compound	case	theory	remark	result
ring-C6 adsorbed on Ir(111)	ring-C6: a ring of bare carbon atoms	rev-vdW-DF2	this method missed its lab check	formation energy ΔEf with respect to gaseous CH₄ and H₂ 10.10 eV
Cl_i in low-density a-InGaZnO₄ (ρ = 4.75 g/cm³)	three-coordinate chloride site when q = -1, r(Zn–Cl) = 2.28 Å, r(In–Cl) = 2.83 and 2.98 Å, EC − EF = 0, ½Cl₂ reference state	r²SCAN	a learned potential made the glass; not checked against measurements; one site in one model	energy required to form the defect in charge state -1 -1.90 eV
atomic Si on Si-precovered Mo(110) (16.9 Si/nm²)	cell cross-section 1.12 nm^2	optB88-vdW//rev-vdW-DF2	the same calculation in rev-vdW-DF2 missed its lab check on clean surfaces	formation energy ΔEf with respect to gaseous SiH₄ and H₂ 0.21 eV; adsorption energy difference from the bare surface (positive if weaker) 1.27 eV
Ru(hfac) adsorbed on Ru(0001)	hfac: hexafluoroacetylacetonate	r2SCAN+rVV10//rev-vdW-DF2	the same calculation in rev-vdW-DF2 missed its lab check	E_form (ref. Ru(s), H₂O(g), CH₄(g), HF(g), H₂(g)) 9.33 eV
PF on Rh(111)	-	r2SCAN+rVV10//rev-vdW-DF2	the same calculation in rev-vdW-DF2 missed its lab check; the slab's lower magnetic state isn't used	formation energy relative to HF(g), PH₃(g) and H₂(g) -2.94 eV